Computed values

With r2SCAN+rVV10 with HSE06 band edges, we obtain for N on Se's site in GeAsSe (space group Pnna) a transition level above valence band (+1/0) of 0.37 eV, a transition level below conduction band (+1/0) of 1.89 eV, a transition level above valence band (0/-1) of 0.76 eV and a transition level below conduction band (0/-1) of 1.50 eV.
Calculations on a copper monovacancy in ordered CuBSe0.5S1.5 (space group No. 5) with DD-RSH-CAM yield a transition level above valence band (0/-1) of 0.09 eV and a transition level below conduction band (0/-1) of 2.80 eV.